* NaPuSn2Cl8 (P-1): r2SCAN+rVV10 shifted to the HSE06 gap refractive index at 589 nm (at 22° from a) 1.84, refractive index at 589 nm (at 37° from b) 1.88, refractive index at 589 nm (at 33° from c) 1.90
* MnVSb2O8 (Cmmm): r2SCAN+U shifted to the HSE06 gap refractive index at 589 nm (along a) 2.12, refractive index at 589 nm (along b) 2.03, refractive index at 589 nm (along c) 2.23
* SrY2Se4 (Pnma): r2SCAN+rVV10 shifted to the HSE06 gap refractive index at 589 nm (along a) 2.62, refractive index at 589 nm (along b) 2.69, refractive index at 589 nm (along c) 2.68
* strontium zirconium oxide (SrZrO3) (Cmcm): r2SCAN shifted to the HSE06 gap refractive index at 589 nm (along a) 2.02, refractive index at 589 nm (along b) 2.03, refractive index at 589 nm (along c) 2.02